compound & space group & functional & remark & ΔE$_{f}$ [eV atom⁻¹] \\
\hline
ordered ZnGe$_{0.5}$Si$_{0.5}$Sb$_{1.5}$As$_{0.5}$ & P1 & MACE-MPA-0 (machine-learned potential) & - & 0.0 \\
IrPtCu2Al4 & P3m1 & r²SCAN & - & -0.7 \\
ordered Y$_{2}$Zr$_{0.5}$Ti$_{0.5}$Zn$_{3}$ & C2/m & r²SCAN & - & -0.3 \\
LiCaP & P$\bar{6}$2m & HSE & doubtful: it includes the strain energy of another functional's geometry & -1.1 \\